Calculations on a (100)-oriented zircon-type O4TbV surface (d_slab = 10.7 Å) with r²SCAN yield a calculated electronic band gap of 0.43 eV.

With r²SCAN+rVV10, we obtain for an ultrathin sheet of orthorhombic InSbSe5Sn2 (No. 36) (N = 2 layers) a cleaving energy of 0.68 J m-2.

With r²SCAN, we obtain for Co substituting for V in VNbO4 (Pmma) (1 in 4) (remark: doubtful: the run may have ended in a false, metastable or unconverged electronic or spin state) a calculated widest gap in the density of states around E_F of 0.732 eV and a calculated energy gap between occupied and unoccupied states of 0.000 eV.

With GGA-PBEsol, we obtain for a (10-10)-oriented hexagonal Al2Cu3Ti surface (No. 194) (d_slab = 3.5 Å) a surface energy σ of 1.97 J m-2.

Calculations on monoclinic BC3V6 (No. 12) with GGA-PBEsol yield an electronic density of states near the Fermi level (within about 0.4 eV) of 0.488 states/eV per atom, a Hill shear modulus of 153.3 GPa, an isotropic Young's modulus in the Voigt–Reuss–Hill (VRH) scheme of 387.7 GPa, a maximum zone-centre vibrational frequency of the computational cell of 805.5 cm^-1, a mixing energy relative to V3C2 and V3B2 in the Cmcm structure of 49.71 meV per atom and an isotropic Poisson ratio (VRH) of 0.265.

With r²SCAN+rVV10, we obtain for Pb_Au (site 2 of 2) in orthorhombic AuO3Sc (No. 65) (sublattice concentration 1/6) a calculated widest gap in the density of states around E_F of 1.533 eV and a calculated energy gap between occupied and unoccupied states of 0.000 eV.

With HSE, we obtain for a (001)-oriented orthorhombic Ca2CdO3 surface (No. 71) (d_slab = 20.0 Å) a calculated electronic band gap of 2.62 eV.

Calculations on Zn_Au in tetragonal AuMg2Rh (No. 123) (sublattice concentration 1/8) with r²SCAN yield a lattice parameter a of 3.237 Å, a length of lattice vector c of 6.072 Å, a ⟨d_NN⟩ (dopant site, 14-fold coordination) of 2.954 Å and a change in cell volume per atom of -0.111 %.

Calculations on Ba substituting for Sr (next to 8 Ag and 4 Zn) in Sr2Ag3Zn (Fmmm) (1 in 12) with r²SCAN yield an electronic density of states near the Fermi level (within about 0.4 eV) of 0.502 states/eV per atom.

With HSE, we obtain for B_i^{0} in tetragonal BCaFe (No. 129) (24-atom supercell) an electronic density of states near the Fermi level (within about 0.4 eV) of 0.341 states/eV per atom, a spin polarization near the Fermi level of 10.49 %, a cell spin magnetic moment of 14.17 μ_B and a largest single-site spin moment (m_max) of 2.297 μ_B.

With r²SCAN, we obtain for Na substituting for Si (site 6 of 7) in 21R-SiC (R3m) (3.57% Na) a lattice parameter a of 3.085 Å, a length of lattice vector c of 53.17 Å, a ⟨d_NN⟩ (dopant site, 4-fold coordination) of 2.344 Å and a change in cell volume per atom of 1.123 %.

Calculations on Ni_Pt^{0} (next to 1 Ni, 7 Pd and 4 Pt) in monoclinic NiPd3Pt4 (No. 12) (32-atom supercell) with GGA-PBEsol yield an electronic density of states near the Fermi level (within about 0.4 eV) of 1.545 states/eV per atom, a spin polarization near the Fermi level of -20.06 %, a cell spin magnetic moment of 8.373 μ_B and a largest single-site spin moment (m_max) of 0.805 μ_B.